First-principles data

a 5-layer stack of WS2 in AbA CaC BcB CbC BcB stacking, sites lettered from the bottom, anions in capitals by HSE06 on r2SCAN+rVV10 geometries (remark: not checked against measurements) => calculated band gap 1.68 eV
AbA/CaC/AcA polytype of 3-layer WSe2, sites lettered from the bottom, anions in capitals by HSE06 on r2SCAN+rVV10 geometries (remark: not checked against measurements) => calculated band gap 1.75 eV